Simulation summary

## SiC [P63mc], Si vacancy at the C core of the basal 90° Shockley partial, 4H polytype, Burgers vector 1/3⟨1-100⟩, line along ⟨11-20⟩, glide plane (0001), core structure: glide set, with the single-period reconstruction, one defect per 12.3 Å of line
r2SCAN results
remark: a neighbour fills the vacancy at the core or in the bulk
distance from the dislocation core center to the most stable site, q = 0: 0.8 Å
excess Voronoi volume of its most stable site in the clean dislocation core, for charge state 0: 2.1 %

## hexagonal cobalt metal [P6$_{3}$/mmc], V_Co at the ⟨a⟩-type edge dislocation on the prismatic plane, b = 1/3⟨11-20⟩, line direction [0001], slip plane (1$\bar{1}$00), one defect per 8.2 Å of dislocation line
RPBE results
lowest-energy site to core center distance: 0.7 Å
excess Voronoi volume of its most stable site in the clean dislocation core: 2.1 %